With r²SCAN, we obtain for a Ge atom occupying an As lattice site ($\mathrm{Ge_{As}}$) (site 2 of 2) in In$_7$P$_3$As$_4$ (R3, no. 146) (1/8 substitution) a unit-cell edge length a of 11.26 angstrom, a length of lattice vector c of 10.44 angstrom, an average bond length at the dopant site (4 nearest neighbors) of 2.599 angstrom and a ΔV$_{atom}$/V$_{atom}$ of 0.102 %.